Calculated properties

compound & symmetry & case & theory & remark & result \\
\hline
Sn atom dissolved interstitially in amorphous HfO$_2$ & - & net charge +3, mean of per-cell minimum-energy sites & r²SCAN & this method missed its lab check; a learned potential made the glass & d$_{min}$(Sn–X), X = any neighbouring atom 2.05 Å \\
AlN & P6$_3$mc, No. 186 & Sn substituting for Al at an a-type threading edge dislocation (TED), Burgers vector 1/3⟨11-20⟩, line along [0001], glide plane (1-100), core structure: 4 ring, one defect per 10.0 Å of line & r²SCAN & - & distance between tin and its closest atom in the bulk, charge +1 2.03 Å; net charge on the tin atom from Löwdin population analysis, for the bulk defect with total charge +1 1.47 e \\